First-principles data

| compound | space group | functional | elastic stiffness c44 [GPa] | VRH Poisson's ratio | speed of sound (longitudinal, polycrystalline) [km s⁻¹] | polycrystalline transverse sound velocity [km s⁻¹] | elastic Debye temperature θD [K] |
|---|---|---|---|---|---|---|---|
| Ta2NbMo5 | No. 139 | SevenNet-l3i5 (machine-learned potential) | 48.32 | 0.404 | 5.164 | 2.073 | 273.6 |
| Nb4CoAs | P4/mcc | SevenNet-l3i5 (machine-learned potential) | 35.09 | 0.437 | 5.428 | 1.821 | 241.4 |